{"formula": "gas-phase reaction SiH2Br2 + H2O → SiH2Br(OH) + HBr", "xc": "PBE0-D3(BJ)", "remark": "not checked against measurements; the barrier from the reactants' complex may be much higher", "one-step activation enthalpy at 298 K relative to the separated reactants [kJ mol⁻¹]": 40.3, "Eyring activation entropy of one step at 298 K and 1 bar, with separated reactants as reference [J/(mol K)]": -148}
{"formula": "pristine W(110)", "case": "reaction SiH(NMe2)3 → Si(NMe2)3* + H* (SiH(NMe2)3 = tris(dimethylamino)silane) at a full inhibitor layer of (dimethylamino)trimethylsilane (bound by SiMe3(NMe2) → SiC5H14N* + ½ H2; 2.0 per nm²), cell footprint 1.48 nm², gas pressure set to 10 Pa", "xc": "transition-state theory on rev-vdW-DF2//r2SCAN+rVV10", "remark": "not checked against measurements; from a constrained structure, not a true saddle; with estimated vibrations", "Ea(from adsorbed state, 250 °C) in the Arrhenius rate law [eV]": 1.72, "log10 of the surface reaction rate constant relative to the adsorbed state, k in s⁻¹, T = 250 °C": -6.3, "log10 of the reaction probability at 250 °C": -20.2}
{"formula": "monoclinic ZrO2", "case": "Cd-on-Zr substitution, charge -2, atom: Zr with 7 O at 1.96 to 2.31 Å, 3.9 Å from the defect", "xc": "HSE06 ΔSCF on r2SCAN geometries", "remark": "such values missed their lab check, which had only other elements", "Zr 3d binding energy shift with respect to the pristine bulk [eV]": -0.56}
{"formula": "amorphous InGaZnO4 generated with a cooling rate of 3 K/ps", "case": "O atom (bonded to 1 In, 2 Ga and 1 Zn at 1.87 to 2.24 Å), defect-free quenched configuration #8", "xc": "LAK on r2SCAN geometries", "remark": "such values missed their lab check; a learned potential made the glass", "¹⁷O quadrupolar coupling constant C_Q [MHz]": -1.91}
{"formula": "RhI3 on Si-terminated RhSi(011) (MnP prototype, axes b < a < c)", "xc": "rev-vdW-DF2", "remark": "this method missed its lab check on binding energies", "harmonic ΔG_ads at 200 °C, 10 Pa [eV]": -3.69, "harmonic ΔG_ads at 300 °C, 10 Pa [eV]": -3.40, "harmonic ΔG_ads at 400 °C, 10 Pa [eV]": -3.11}
{"formula": "α-cristobalite SiO2(101) surface with 4.9 Si-CH3 groups per nm²", "case": "O atom (in O3; bonded to 2 O) of reacted O3 (turned into CH3O3 (with CH3 from the slab, on Si)), coverage 0.61 × 10¹⁴ cm⁻²", "xc": "r2SCAN ΔSCF on r2SCAN+rVV10 geometries", "remark": "not checked against measurements; other products may be lower; less sure, as electrons probably drifted into a level that the hole pulls down", "core-level O 1s binding-energy shift (relative to O bonded to 2 O in gaseous O3) [eV]": -7.29, "final-state (screening) part of the O 1s shift (relative to O bonded to 2 O in gaseous O3) [eV]": -2.31}
{"formula": "MoO2(acac)2 adsorbed on Mo(110) precovered with 9.1 H per nm²", "case": "1.75 nm² cell, acac: acetylacetonate", "xc": "rev-vdW-DF2", "remark": "this method missed its lab check on clean surfaces", "adsorption energy, with more negative values meaning stronger binding [eV]": -5.60}
{"formula": "V_O near the a-HfO2/a-In2O3 interface", "case": "2.0 Å into the amorphous HfO2 from interface 1, total charge 0, reaction: the O vacancy + H2 → 2 H on its cations", "xc": "hybrid DFT (HSE06)", "remark": "one path at one site in one model; the H2 is bound to the site; more than one step, with one saddle converged; not checked against measurements", "activation energy of the reverse reaction [eV]": 1.26}